First-principles data

Compound & Symmetry & System & Theory & Remark & Equilibrium activation energy of diffusion by Nb vacancies, from its most stable site (Nb-rich) [eV] & Equilibrium activation energy of diffusion by Nb vacancies, from its most stable site (N-rich) [eV] \\
\hline
Nb4N3 & I4/mmm & dissolved In, rich limits set by the pure elements or spontaneous vacancies, ignoring other compounds & PBEsol on r2SCAN geometries & the same calculation in r2SCAN missed its lab check; this route is in doubt & 5.41 & 3.37 \\